Q: What does r2SCAN give for orthorhombic CaPtO$_3$ (space group Cmcm) (+2.25% [100]/[010] shear strain)?
A: The strain energy E$_s$ is 1.710 meV/atom and the shear stress τ is 2.111 GPa.

Task: estimate the r2SCAN result for tetragonal yttrium orthoniobate (at 1.5 GPa).
Answer: relative change in volume ΔV/V$_0$ -1.048 %

Q: What does SevenNet-0 (machine-learned potential) give for monoclinic RbSeO$_2$F (space group P2$_1$/m)?
A: The volume is 22.4 Å^3/atom.

Task: estimate the TASK result for hexagonal BaPdO$_3$ (space group P6$_3$mc) (fixed CaPdO$_3$ cell).
Answer: calculated band gap 2.05 eV

Q: What does MACE-MPA-0 (machine-learned potential) give for hexagonal InCuSc$_2$O$_4$ (space group P$\bar{6}$m2)?
A: The single-crystal elastic constant C44 is 24.29 GPa, the Poisson's ratio (Voigt–Reuss–Hill average) is 0.323, the longitudinal sound speed in the polycrystalline material is 6.375 km s⁻¹, the isotropic aggregate V$_S$ is 3.260 km s⁻¹ and the Debye temperature from elastic wave velocities is 453.0 K.

Q: What does HSE06 give for rhombohedral C$_3$H$_{12}$AlN (space group R3m) (remark: doubtful: it includes the strain energy of another functional's geometry)?
A: The E$_f$ is -0.15 eV/atom.

Task: estimate the HISS result for tetragonal Fe$_2$Ni$_9$Pb (space group P4/mmm).
Answer: net magnetization 1.17 μB per atom

Q: What does r2SCAN+D3(BJ) give for monoclinic HfTaNb$_2$S$_8$ (space group C2/m) ((100) biaxial strain, ε = +3%)?
A: The volume is 20.9 Å^3/atom.

Q: What does LDA give for tetragonal Y$_2$MnIr$_4$As$_3$ (space group P$\bar{4}$m2) (remark: not the ground state; doubtful: it includes the strain energy of another functional's geometry)?
A: The E$_f$ is -0.66 eV/atom.

Q: What does MACE-MPA-0 (machine-learned potential) give for rhombohedral ordered Sc$_{0.4}$In$_{0.2}$Ga$_{0.4}$N (space group R3m) (at 6 GPa)?
A: The volume is 10.8 Å^3/atom.

Task: estimate the evGW0@r2SCAN result for C5H4Br2OS2 (space group C2/c).
Answer: calculated band gap 4.83 eV

Q: What does LDA give for triclinic PPbF$_7$ (space group P$\bar{1}$) (remark: doubtful)?
A: The harmonic average of the effective mass of holes over crystal directions is 3.152 m₀.

Q: What does LDA give for Cd6S2Se3Te (space group Pm) (remark: doubtful: it includes the strain energy of another functional's geometry)?
A: The E$_f$ is -0.52 eV/atom.

Q: What does PBEsol give for trigonal NiAuAgSn$_2$ (space group P3m1)?
A: The min. optical phonon freq. at Γ (imag. as negative) is 63.21 cm^-1.

Q: What does MS2 give for h-boron nitride (space group P6$_3$/mmc) ((0001) biaxial strain, ε = -4.5%) (remark: doubtful)?
A: The harmonic average of the effective mass of holes over crystal directions is 0.943 m₀.

Q: What does PBEsol give for HfTiZr4Si4 (space group P4/m)?
A: The bulk modulus B$_0$ is 146 GPa.